{"formula": "Y3ScC2Se2", "sg": "P3m1, #156", "xc": "r2SCAN", "EFG V_zz (Sc) [×10²¹ V/m²]": 0.31, "quadrupole asymmetry parameter for scandium": 0.00, "magnitude of the Sc quadrupole coupling constant [MHz]": 1.62, "maximum scandium nuclear quadrupole resonance (NQR) frequency [MHz]": 0.348}
{"formula": "CuTaS2", "sg": "P63/mmc", "xc": "r2SCAN", "magnitude of the Ta quadrupole coupling constant [MHz]": 837, "maximum tantalum nuclear quadrupole resonance (NQR) frequency [MHz]": 179, "EFG V_zz (S) [×10²¹ V/m²]": 2.97, "quadrupole asymmetry parameter for sulfur": 0.00, "magnitude of the S quadrupole coupling constant [MHz]": 4.98, "maximum sulfur nuclear quadrupole resonance (NQR) frequency [MHz]": 2.49}
{"formula": "Fe2P3Se", "sg": "Pm, #6", "xc": "r2SCAN", "logarithmic volume derivative of the magnetic moment": 2.83, "bulk modulus [GPa]": 143}
{"formula": "CsLiUCl5", "sg": "C2/c, #15", "xc": "r2SCAN+U shifted to the HSE06 gap", "photon energy at which the direct absorption coefficient reaches 1 μm⁻¹ [eV]": 3.10, "calculated excess of the optical onset over the energy gap [eV]": 0.02, "photon energy at which the direct absorption coefficient reaches 10 μm⁻¹ [eV]": 3.18, "α_dir(589 nm) [per μm]": 0.00, "ideal solar conversion efficiency of a 0.5 micron thick PV cell without phonon-assisted absorption [%]": 3.4}
{"formula": "ZrTa2Rh", "sg": "P4mm, #99", "xc": "r2SCAN", "formation energy from the elements [eV per atom]": -0.3}
{"formula": "C11H16Cl2N2OPd", "sg": "C2, #5", "xc": "r2SCAN+rVV10", "energy above hull (E_hull) [meV/atom]": 193, "cohesive energy E_c [eV per atom]": 4.51, "ρ_calc [g/cm3]": 1.90}
{"formula": "TiFeRh4Zn2", "sg": "P4/mmm, #123", "xc": "r2SCAN", "Ti-3d N(E_F) per eV per Ti atom": 0.25, "Fe-3d N(E_F) per eV per Fe atom": 0.14, "Rh-4d N(E_F) per eV per Rh atom": 0.15, "Zn-3d N(E_F) per eV per Zn atom": 0.007}
{"formula": "Ba2CuMgMn2F14", "sg": "P-1, #2", "xc": "r2SCAN+U", "fluorine 2p occupation number per atom": 5.7, "mean energy of the filled fluorine 2p states measured from the valence band edge [eV]": -3.71}